DFT results

PBEsol ΔSCF on r2SCAN geometries predicts that a complex of tantalum substituting for zirconium and aluminum substituting for zirconium in monoclinic ZrO2 (charge 0, atom: Ta with 7 O at 1.94 to 2.29 Å, part of the defect) (remark: such values missed their lab check, which had only other elements; the frozen core may make Ta's shifts 10 to 20% too large) has a Ta 4f core-level binding energy shift relative to substitutional Ta on the Zr site in charge state +1 of -0.38 eV.

r2SCAN ΔSCF predicts that a complex of tantalum substituting for hafnium and nitrogen substituting for oxygen in Hf1 O4 Zr1 [Pc] (polar orthorhombic phase, Hf and Zr in alternate (001) planes, charge +2, on the O site with 2 Hf at 2.04 to 2.13 Å and 1 Zr at 2.17 Å, atom: Ta with 6 O at 1.97 to 2.10 Å and 1 N at 2.13 Å, part of the defect) (remark: such values missed their lab check, which had only other elements; the frozen core may make Ta's shifts 10 to 20% too large) has a Ta 4f core-level binding energy shift relative to substitutional Ta on the Hf site in charge state +1 of -0.05 eV, an initial-state contribution to the Ta 4f core-level shift relative to substitutional Ta on the Hf site in charge state +1 of -0.05 eV and a final-state contribution to the Ta 4f core-level shift relative to Ta on the Hf site in charge state +1 of 0.00 eV.